Task: estimate the r²SCAN result for the H interstitial near the SiO2/4H-SiC(1-100) interface (depth of 1.8 Å in amorphous SiO2 from interface 2, 1 O neighbor(s) in charge state +1, 1 C neighbor(s) in charge state -1) (remark: one site in one model; shallow levels aren't counted; the H stays a proton, with its electrons on the stack's own atoms; its depth differs with its charge).
Answer: stable charge with the Fermi level at the VBM of 4H-SiC 1 e and stable charge with the Fermi level at the CBM of 4H-SiC -1 e